r2SCAN predicts that trigonal Cd4SSeTe2 in P3m1 has an electron effective mass of 0.10 m_e.
optB86b-vdW predicts that AcLaTl2S4 in P2/m (remark: doubtful) has an electron effective mass of 0.87 m_e.
PBEsol predicts that cubic BaCaAuAs in F-43m has an electron effective mass of 0.12 m_e.
r2SCAN gives SrCaBi2F10 in C2 an electron effective mass of 1.44 m_e.
r2SCAN gives trigonal GaGeO3 in P-31m an electron effective mass of 0.29 m_e.
r2SCAN gives monoclinic Y2Se3 in C2/c (remark: doubtful) an electron effective mass of 0.40 m_e.
MGGAC predicts that rhombohedral Ag2ZrCl6 in R-3 (remark: doubtful) has an electron effective mass of 1.94 m_e.
WC predicts that triclinic Ga2AsPS6Se2 in P1 has an electron effective mass of 0.94 m_e.
r2SCAN predicts that monoclinic CsRbLi4Br6 in C2/m has an electron effective mass of 0.37 m_e.
r2SCAN+D3(BJ) gives tetragonal PoAlGaS4 in I-4 an electron effective mass of 0.46 m_e.
PBEsol gives CaCu2SiO4 in I-42m (remark: doubtful: the gap is so narrow that the bands may be inverted) an electron effective mass of 0.39 m_e.
HSE06 gives rhombohedral LiLaTe2 in R-3m an electron effective mass of 0.39 m_e.
HSE06 gives orthorhombic Ga2AlPAs2 in Imm2 an electron effective mass of 0.13 m_e.
rVV10 gives monoclinic PtSiS3 in C2/m an electron effective mass of 0.50 m_e.
PBEsol+D4 predicts that tetragonal Na2MgSiSe4 in I-42m (remark: doubtful) has an electron effective mass of 0.43 m_e.
HSE06 predicts that In4BAs5 in Imm2 has an electron effective mass of 0.04 m_e.